| formula | system | functional | density of states within about 0.2 eV of the Fermi level [states/eV per atom] | spin polarisation near the Fermi level [%] | largest spin moment on one atom [μB] |
|---|---|---|---|---|---|
| yttrium iron germanide YFe4Ge2 | (100) thin film, about 7 Å thick | HSE06 | 0.456 | 4.38 | 3.025 |